Calculated properties

Ca2PI in No. 166 was studied in PBE+D3, where its hole mass (harmonic mean over directions) equals 0.680 m_e.
Within DFT (LDA), GaAlP2 in P3m1 is found to have a hole mass (harmonic mean over directions) of 0.306 m_e.
Within DFT-PBE, AlGaCu2O4 in No. 164 ((0001) plane strained biaxially by +2%) (remark: without LO-TO splitting) is found to have a top optical phonon of 736 cm⁻¹.
PbSi5C4Ge2 in No. 156 was studied in SevenNet-0 (machine-learned potential), where its energy of formation equals 0.37 eV per atom.
Hg3SSeTe in No. 44 was studied in DFT-PBEsol, where its energy of formation equals -0.06 eV per atom.
Within DFT (LDA), ZrN in P63/mmc (-1.5% biaxial strain in the (0001) plane, other dimensions held) (remark: doubtful) is found to have a mean Fermi velocity of 4.743 10⁵ m/s.
Within RPBE, VTaF in No. 8 ((001) plane strained biaxially by +2%) is found to have a theoretical band gap of 0.00 eV.
Within DFT (LDA), RbNaPb2Br6 in P4/mmm is found to have an energy of formation of -1.31 eV per atom.
Within PBE+D3(BJ), AlNaOSe in No. 25 (remark: doubtful) is found to have a density of states within about 0.2 eV of the Fermi level of 0.234 states/eV per atom.
Within DFT-PBE, SnMg2GeN4 in No. 7 ((100) plane strained biaxially by +1.5%) is found to have a lattice constant a of 5.329 Å, a lattice constant b of 6.921 Å, a lattice constant c of 5.829 Å, a density of 4.572 g/cm³, a mean distance to the nearest neighbour of 1.993 Å and a shortest distance from Sn to its first shell of neighbours of 2.066 Å.
Within DFT-PBE, SnCdSeTe in Pmm2 is found to have a lowest optical phonon at the zone centre (negative if imaginary) of 27.76 cm⁻¹.
Within SevenNet-0 (machine-learned potential), Ni2Pt3Mn3 in No. 99 (remark: not the ground state) is found to have a lowest optical phonon at the zone centre (negative if imaginary) of 49.41 cm⁻¹.